DFT results

According to r²SCAN, Rb5Ba3WSb3O16 [#1] has a mean atomic volume of 19.8 Å³ per atom. At the r²SCAN level, NiIr7 [#225] shows a magnetic moment of 0.32 μ_B/atom.